An F atom (bonded to Si of the surface; F-surface Si 1.58 Å; one of 2 alike) of reacted NF3 (split into N (on Si) and 3 × F (on Si)) on bare Si(100), with buckled dimers (p(2×2)) (coverage 0.85 per nm²) was studied in r2SCAN+rVV10 (remark: other products may be lower), where its vertical position with respect to the top non-H surface atom prior to adsorption equals 1.4 Å.